First-principles data

Formula	Space group	Theory	Formation energy from the elements [eV/atom]
Ti2V2Cu3	P3m1	r²SCAN	0.02